DFT results

adsorbed MoF6 on Si-terminated Mo5Si3(110) by RPBE//rev-vdW-DF2 (remark: the same calculation in rev-vdW-DF2 missed its lab check) → adsorption energy (negative if bound) -0.79 eV, formation energy (against Mo(s), HF(g) and H2(g)) -1.93 eV
SiH3(NEt2) adsorbed on bare cubic TaN(100), distorted, coverage 0.65 per nm², intact by rev-vdW-DF2 (remark: the same calculation in r2SCAN+rVV10 missed its lab check; the thin slab distorts; the surface is metastable, as it has a lower form; at best metastable, as a reacted form is lower in r2SCAN+rVV10) → adsorption energy (negative if bound) -2.03 eV